At the DFT-r2SCAN level, Sr2GaTaO6 (space group I4/m) shows a ΔH_f of -3.05 eV per atom. According to DFT-PBEsol, tetragonal ScAgSb2 (space group P4/nmm) has a ΔH_f of -0.51 eV per atom. According to DFT-r2SCAN, trigonal Li3Ta2VO9 (space group P3c1) has a high-frequency dielectric constant ε_∞ (r2SCAN) of 5.20. At the r2SCAN+rVV10 level, monoclinic K2TeI2Cl4 (space group C2/m) shows a ΔH_f of -1.28 eV per atom.